crystal & space group & case & method & result \\
\hline
SnGe2N4 & Imma & +1% biaxial strain in the (001) plane & DFT (PBEsol) & maximum first-shell N–neighbour separation r_max 2.139 Å; perpendicular strain ε⊥ along the (001) normal -0.835 % \\
SiGeN2O & P21 & +2% biaxial strain in the (100) plane & DFT (PBEsol) & maximum first-shell N–neighbour separation r_max 1.842 Å; perpendicular strain ε⊥ along the (100) normal -1.113 % \\
monoclinic Sc2In3GaN6 & Cm & +1.2% biaxial strain parallel to (001) & DFT (PBEsol) & maximum first-shell N–neighbour separation r_max 2.442 Å; perpendicular strain ε⊥ along the (001) normal -0.952 % \\
orthorhombic LuSc2N3 & Immm & +2.4% uniaxial strain parallel to [001] & DFT (PBE) & maximum first-shell N–neighbour separation r_max 2.365 Å; ⟨ε⊥⟩ -0.417 % \\
monoclinic HfNbN2 & Cm & +1% biaxial strain parallel to (001) & r2SCAN meta-GGA & maximum first-shell N–neighbour separation r_max 2.393 Å; perpendicular strain ε⊥ along the (001) normal -0.717 % \\
monoclinic InGa5N6 & Cm & +0.5% biaxial strain parallel to (001) & DFT (PBEsol) & maximum first-shell N–neighbour separation r_max 2.133 Å; perpendicular strain ε⊥ along the (001) normal -0.416 % \\
AlB3N4 & Imm2 & at 0.5 GPa & PBE+D3(BJ) & maximum first-shell N–neighbour separation r_max 1.568 Å; dilatation ΔV/V -1.692 % \\
monoclinic Ti2N2O & Cc & -2.4% biaxial strain parallel to (001) & DFT (PBE) & maximum first-shell N–neighbour separation r_max 2.289 Å; perpendicular strain ε⊥ along the (001) normal 2.030 % \\
monoclinic In2Ga2N3As & Pm & +1.5% uniaxial strain parallel to [100] & DFT (PBE) & maximum first-shell N–neighbour separation r_max 2.301 Å \\
monoclinic ordered Ge2.5Si0.5N4 & Pm & +0.5% uniaxial strain parallel to [010] & DFT (PBEsol) & maximum first-shell N–neighbour separation r_max 1.873 Å; ⟨ε⊥⟩ -0.102 % \\
orthorhombic AlB7N8 & Cmm2 & -2% uniaxial strain parallel to [001] & PBE+D3(BJ) & maximum first-shell N–neighbour separation r_max 1.494 Å; ⟨ε⊥⟩ 0.294 % \\
monoclinic AlB4N4P & Cm & at p = 2.5 GPa & rev-vdW-DF2 & maximum first-shell N–neighbour separation r_max 1.540 Å; dilatation ΔV/V -6.960 % \\
orthorhombic HfZr2N3 & Immm & +1% biaxial strain parallel to (100) & r2SCAN meta-GGA & maximum first-shell N–neighbour separation r_max 2.319 Å; perpendicular strain ε⊥ along the (100) normal -0.662 % \\
monoclinic Hf2Zr5N7 & C2/m & -1.2% biaxial strain parallel to (010) & DFT (PBEsol) & maximum first-shell N–neighbour separation r_max 2.294 Å; perpendicular strain ε⊥ along the (010) normal 0.884 % \\
orthorhombic Y2Sc4AlN7 & Imm2 & +3% uniaxial strain parallel to [100] & DFT (PBE) & maximum first-shell N–neighbour separation r_max 2.423 Å; ⟨ε⊥⟩ -0.546 % \\
monoclinic Ti6CN5 & C2/m & +1% biaxial strain parallel to (100) & r2SCAN meta-GGA & maximum first-shell N–neighbour separation r_max 2.192 Å; perpendicular strain ε⊥ along the (100) normal -0.581 % \\
Ta2WCN2 & Amm2 & +1.6% biaxial strain in the (100) plane & DFT (PBEsol) & maximum first-shell N–neighbour separation r_max 2.234 Å; perpendicular strain ε⊥ along the (100) normal -0.557 % \\
monoclinic ordered Si2.5Ge0.5N4 & Pm & +3% uniaxial strain parallel to [100] & DFT (PBEsol) & maximum first-shell N–neighbour separation r_max 1.858 Å; ⟨ε⊥⟩ -0.821 % \\
monoclinic ordered Na0.25Li0.75H2N & C2 & at p = 3 GPa & DFT (PBEsol) & maximum first-shell N–neighbour separation r_max 1.032 Å; dilatation ΔV/V -11.56 % \\
orthorhombic ordered Hf0.75Zr0.25N & Cmmm & -1% biaxial strain parallel to (001) & DFT (PBE) & maximum first-shell N–neighbour separation r_max 2.305 Å; perpendicular strain ε⊥ along the (001) normal 0.714 % \\
Sn3Si3N8 & Pm & +1.2% biaxial strain in the (010) plane & r2SCAN meta-GGA & maximum first-shell N–neighbour separation r_max 2.019 Å \\
monoclinic HfZr2Ti3N6 & C2/m & -1% biaxial strain parallel to (001) & r2SCAN meta-GGA & maximum first-shell N–neighbour separation r_max 2.239 Å; perpendicular strain ε⊥ along the (001) normal 0.637 % \\
orthorhombic AlB5N6 & Amm2 & at p = 4.5 GPa & rev-vdW-DF2 & maximum first-shell N–neighbour separation r_max 1.536 Å; dilatation ΔV/V -8.966 % \\
orthorhombic YIn3N4 & Cmmm & -0.75% biaxial strain parallel to (100) & DFT (PBE) & maximum first-shell N–neighbour separation r_max 2.396 Å; perpendicular strain ε⊥ along the (100) normal 0.508 % \\